Computed values

According to LAK on r2SCAN geometries, an O atom (bonded to 4 Zn; 2.70 Å from the defect) at interstitial H (charge -1; as H on metal; nearest metals Zn at 1.7 Å, In at 2.1 Å, Zn at 2.3 Å, Ga at 2.6 Å and In at 3.2 Å) in amorphous mixed oxide of indium, gallium and zinc in the atomic proportions 1:1:2 (remark: such values missed their lab check; a learned potential made the glass; usually not the lowest form at this charge) has a ¹⁷O quadrupole coupling C_Q (eQV_zz/h) of -2.21 MHz.
At the HSE06 on r2SCAN geometries level, an O atom (bonded to 2 In and 1 Zn; 3.18 Å from the defect) at interstitial H (charge +1; as a hydroxyl; nearest metals In at 2.6 Å, Ga at 2.6 Å, In at 3.0 Å, Ga at 3.0 Å and Zn at 3.5 Å) in InGaZnO$_{4}$ in a low-density amorphous state at 5.53 g/cm³ (remark: such values missed their lab check; a learned potential made the glass; includes a lasting rearrangement of the glass) shows a ¹⁷O quadrupole coupling C_Q (eQV_zz/h) of 5.82 MHz.
At the HSE06 on r2SCAN geometries level, an O atom (bonded to 1 In and 3 Zn at 1.92 to 2.09 Å) in amorphous indium-zinc oxide (1:3 In:Zn) (defect-free, quenched sample 3) (remark: such values missed their lab check; a learned potential made the glass; the sign means little, as η is near 1) shows a ¹⁷O quadrupole coupling C_Q (eQV_zz/h) of -2.34 MHz.
At the DFT-r2SCAN level, an O atom (bonded to 1 In, 1 Ga and 2 Zn at 1.85 to 2.39 Å) in amorphous mixed oxide of indium, gallium and zinc in the atomic proportions 3:1:2 (defect-free, quenched sample 3) (remark: such values missed their lab check; a learned potential made the glass) shows a ¹⁷O quadrupole coupling C_Q (eQV_zz/h) of -3.81 MHz and an EFG tensor asymmetry of 0.88.
According to DFT-r2SCAN, an O atom (bonded to 2 In and 2 Zn; 3.17 Å from the defect) at interstitial H (charge -1; as H on metal; nearest metals Zn at 1.7 Å, In at 1.9 Å, In at 2.9 Å, Zn at 3.1 Å and In at 3.5 Å) in amorphous mixed oxide of indium, gallium and zinc in the atomic proportions 5:1:3 (remark: such values missed their lab check; a learned potential made the glass; usually not the lowest form at this charge; includes a lasting rearrangement of the glass) has a ¹⁷O quadrupole coupling C_Q (eQV_zz/h) of 2.25 MHz and an EFG tensor asymmetry of 0.17.
According to HSE06 on r2SCAN geometries, an O atom (neighbours Ga at 1.84 Å (which has 4 O), Ga at 1.86 Å (5 O), In at 2.40 Å (6 O); 2.36 Å from the defect) at interstitial H (charge -1; as H on metal; nearest metals Ga at 1.5 Å, Ga at 2.2 Å, Ga at 2.8 Å, Ga at 3.1 Å and Ga at 3.7 Å) in amorphous In-Ga oxide (In:Ga = 1:2) (remark: such values missed their lab check; a learned potential made the glass; usually not the lowest form at this charge; includes a lasting rearrangement of the glass) has a ¹⁷O quadrupole coupling C_Q (eQV_zz/h) of -6.01 MHz and an EFG tensor asymmetry of 0.40.
At the HSE06 on r2SCAN geometries level, an O atom (bonded to 2 In and 1 Ga at 1.83 to 2.11 Å) (the lower in coupling of 2 such) in amorphous indium-gallium oxide (3:1 In:Ga) (defect-free, quenched sample 2) (remark: such values missed their lab check; a learned potential made the glass) shows a ¹⁷O quadrupole coupling C_Q (eQV_zz/h) of 5.48 MHz.
According to LAK on r2SCAN geometries, an O atom (bonded to 3 In; 2.67 Å from the defect) at interstitial H (charge +1; as a hydroxyl; nearest metals In at 2.6 Å, In at 2.6 Å, In at 2.8 Å, In at 2.9 Å and In at 3.1 Å) in amorphous mixed oxide of indium, gallium and zinc in the atomic proportions 3:1:1 (remark: such values missed their lab check; a learned potential made the glass) has a ¹⁷O quadrupole coupling C_Q (eQV_zz/h) of 4.41 MHz.
At the HSE06 on r2SCAN geometries level, an O atom (bonded to 2 In and 1 Ga; 2.85 Å from the defect) at an O vacancy (charge +2; the missing O was bonded to 2 In and 1 Ga; nearest metals In at 2.1 Å, In at 2.7 Å, Ga at 3.0 Å, Ga at 3.1 Å and Ga at 3.2 Å) in amorphous In-Ga oxide (In:Ga = 1:1) (remark: such values missed their lab check; a learned potential made the glass; includes a lasting rearrangement of the glass) shows a ¹⁷O quadrupole coupling C_Q (eQV_zz/h) of 6.16 MHz.
According to DFT-r2SCAN, an O atom (bonded to 1 Ga and 3 Zn; 3.20 Å from the defect) at interstitial H (charge -1; as H on metal; nearest metals Zn at 1.6 Å, Zn at 1.8 Å, Zn at 2.6 Å, Ga at 2.9 Å and Zn at 3.2 Å) in amorphous Ga-Zn oxide (Ga:Zn = 1:5) (remark: such values missed their lab check; a learned potential made the glass; usually not the lowest form at this charge) has a ¹⁷O quadrupole coupling C_Q (eQV_zz/h) of 2.59 MHz and an EFG tensor asymmetry of 0.60.
At the LAK on r2SCAN geometries level, an O atom (bonded to 3 Ga; 2.94 Å from the defect) at an O vacancy (charge 0; the missing O was bonded to 3 Ga; nearest metals Ga at 1.5 Å, Ga at 1.7 Å, Ga at 2.7 Å, Zn at 3.1 Å and Zn at 3.2 Å) in amorphous Ga-Zn oxide (Ga:Zn = 1:1) (remark: such values missed their lab check; a learned potential made the glass) shows a ¹⁷O quadrupole coupling C_Q (eQV_zz/h) of 3.43 MHz.
At the HSE06 on r2SCAN geometries level, an O atom (bonded to 2 In and 1 Ga; to 3 In and 1 Ga without the defect; 3.08 Å from the defect) at an O vacancy holding one H (charge +1; as H on metal; the missing O was bonded to 3 In and 1 Zn; nearest metals In at 2.1 Å, In at 2.2 Å, Zn at 2.4 Å, In at 2.8 Å and In at 3.4 Å) in amorphous In-Ga-Zn oxide (In:Ga:Zn = 10:1:1) (remark: such values missed their lab check; a learned potential made the glass) shows a ¹⁷O quadrupole coupling C_Q (eQV_zz/h) of 4.48 MHz.
At the LAK on r2SCAN geometries level, an O atom (bonded to 1 In, 1 Ga and 2 Zn at 1.89 to 2.33 Å) in amorphous In-Ga-Zn oxide (In:Ga:Zn = 2:2:1) (defect-free, quenched sample 2) (remark: such values missed their lab check; a learned potential made the glass) shows a ¹⁷O quadrupole coupling C_Q (eQV_zz/h) of 1.78 MHz.
At the HSE06 on r2SCAN geometries level, an O atom (bonded to 1 In and 3 Zn; 3.00 Å from the defect) at an O vacancy (charge 0; the missing O was bonded to 1 In and 3 Zn; nearest metals Zn at 1.5 Å, Zn at 1.7 Å, Zn at 1.7 Å, Zn at 2.7 Å and In at 3.0 Å) in amorphous indium-zinc oxide (1:1 In:Zn) (remark: such values missed their lab check; a learned potential made the glass; it may ionize in a larger cell; includes a lasting rearrangement of the glass) shows a ¹⁷O quadrupole coupling C_Q (eQV_zz/h) of 2.40 MHz.
At the r2SCAN with semicore states level, an O atom (bonded to 3 In and 1 Zn at 2.14 to 2.25 Å) in amorphous mixed oxide of indium, gallium and zinc in the atomic proportions 5:1:6 (defect-free, quenched sample 2) (remark: such values missed their lab check; a learned potential made the glass; the sign means little, as η is near 1) shows a ¹⁷O quadrupole coupling C_Q (eQV_zz/h) of -1.67 MHz.
At the DFT-r2SCAN level, an O atom (bonded to 3 Ga at 1.87 to 1.90 Å) in amorphous mixed oxide of indium, gallium and zinc in the atomic proportions 1:3:2 (defect-free, quenched sample 7) (remark: such values missed their lab check; a learned potential made the glass) shows a ¹⁷O quadrupole coupling C_Q (eQV_zz/h) of 6.26 MHz and an EFG tensor asymmetry of 0.12.